Compound & Symmetry & Method & Result \\
\hline
Gd3RbNa2S6 & C2/m & DFT (PBEsol) & maximum local spin moment 6.921 μB \\
Hf3SeS & #63 & HSE06 hybrid DFT & E_form -1.1 eV/atom \\